First-principles data

| crystal | symmetry | case | functional | remark | result |
|---|---|---|---|---|---|
| restructured a-SiO2 with OH groups after adsorption of 2.8 HF molecules per nm² | - | reaction HF(g) → HF(surface, split or whole), surface unit cell of 1.45 nm² | RPBE//r²SCAN+rVV10 | not checked against measurements; a rebuilt layer, which a real surface needn't reach; one patch of a glass that a learned potential made | mean reaction energy between zero coverage and this coverage -0.69 eV; incremental reaction energy, averaged from 1.4 per nm² up to this coverage -0.58 eV |
| hexagonal InN (P63mc) with C substituting for 6.25% of the In atoms (2.0×10²¹ cm⁻³) | - | q = 0 dopants in a periodic supercell, undoped-host r2SCAN lattice parameters, site symmetry Cs, scalar-relativistic | r2SCAN meta-GGA | not checked against measurements; the host is distorted throughout the cell | εF − εc for the undoped host with a jellium background at matched electron concentration 2.067 eV |
| MgCp2 adsorbed on bare θ-TaN(0001), ending in Ta | - | coverage 1.12 per nm², intact | r²SCAN+rVV10 | partly dissociated, with a bond stretched by over 18%; the surface is metastable, as it has a lower form; at best metastable, as a reacted form is lower in r2SCAN+rVV10 | d_min(C_ads-Ta_surf) 2.08 Å; maximum change in Mg–C bond length upon adsorption 2.463 Å; largest-magnitude change in C-C bond length on adsorption (signed) 0.151 Å; maximum change in C–H bond length upon adsorption 0.090 Å |
| H adatom on the mixed Al/Sc-terminated Al3Sc(111) surface with 3.0 Cp per nm² preadsorbed | - | 2.03 nm² surface supercell | optB88-vdW//rev-vdW-DF2 | the same calculation in rev-vdW-DF2 missed its lab check on clean surfaces; the surface itself rearranges; may include a further rebuilding of the surface | E_f [reference species: H2(g)] -0.33 eV |
| amorphous InGaZnO4 (cooled at 270 K/ps) | - | Zn atom (bonded to 4 O; 3.36 Å from the defect) at an O vacancy with one H 4.0 Å away (charge -1; as H on metal; the missing O was bonded to 2 In and 1 Ga; the metals nearest to the vacant site are Zn at 1.7 Å, In at 2.0 Å, In at 2.5 Å, Zn at 3.0 Å and Ga at 3.5 Å) | LAK on r²SCAN geometries | such values missed their lab check; a learned potential made the glass; it may ionize in a larger cell; metals trap two of the electrons, and in HSE06 such forms are almost never as stable as charge +1 | nuclear quadrupole coupling constant C_Q of ⁶⁷Zn 24.8 MHz |
| a 6-layer stack of WSe2 in AbA BcB AbA BcB CaC AbA stacking | - | sites lettered from the bottom, anions in capitals | r²SCAN+rVV10 | not checked against measurements | interlayer binding energy per interface 21.92 meV/Å² |
| osmium monosilicide (OsSi) | Pm-3m, cubic | freestanding 3.95 nm thick membrane with (110) surface orientation, made, 19-layer slab at 300 K, current in the [1-10] direction | PBEsol + non-self-consistent spin-orbit coupling on rescaled r²SCAN geometries | not checked against measurements | Sharvin conductance per unit width 14.2 G₀/nm; area-normalized ballistic conductance 0.279 ×10¹⁵ S/m²; conductance per unit cross section relative to bulk in the ballistic limit 0.816; σ/σ_bulk in the constant relaxation time approximation with τ = τ_bulk 0.507 |
| amorphous In2O3 | - | O atom (bonded to 4 In; 1.74 Å from the defect) at interstitial H (charge +1; as a hydroxyl; nearest metals In at 2.6 Å, In at 2.6 Å, In at 2.6 Å, In at 2.7 Å and In at 2.8 Å) | r2SCAN meta-GGA | such values missed their lab check; a learned potential made the glass | oxygen-17 quadrupolar coupling C_Q 2.44 MHz; asymmetry parameter η of the electric field gradient tensor 0.54 |